Computed values

[RPBE] ordered Mg₀.₅Cd₀.₅Se in R3m, No. 160, -0.5% biaxial strain in the (10-10) plane: energy relative to the unstrained structure = 0.304 meV atom⁻¹, direction-averaged in-plane stress σip (positive for tension) = -0.329 GPa